Calculated properties

- NpBa2S6 (P42/nmc): r²SCAN+rVV10 computed band gap 0.77 eV
- SrCaPdO3 (Imm2): HSE06 computed band gap 2.16 eV
- W4Ta3La7O30 (P-1): HSE06 computed band gap 4.92 eV
- Ga3Au2Ti3 (Immm): r2SCAN computed band gap 0.00 eV
- MnCu5Br12 (C2/m): HSE06 computed band gap 1.61 eV
- MoOBr2 (molybdenum oxide dibromide) (Immm): HSE06 computed band gap 0.00 eV
- PaAgTl2Te4 (P2/m): HSE06 computed band gap 0.81 eV
- Pt9Sc2Ge (P4/mmm): r2SCAN computed band gap 0.00 eV
- NbAg3S4 (P-43m): HSE06 computed band gap 2.56 eV
- AgSn2(PO4)3 (R-3): HSE06 computed band gap 4.54 eV
- CuAgTlBr3 (P21/m): HSE06 computed band gap 3.18 eV
- SnCu2Na2S4 (C2/m): HSE06 computed band gap 0.48 eV
- MnZn2K2Te4 (C2/m): HSE06 computed band gap 1.62 eV
- In3CuCa3Si2 (P-62m): r2SCAN computed band gap 0.00 eV
- USc2S4 (Cmcm): HSE06 computed band gap 0.00 eV
- ZrNbNiSi2 (C2/m): r2SCAN computed band gap 0.00 eV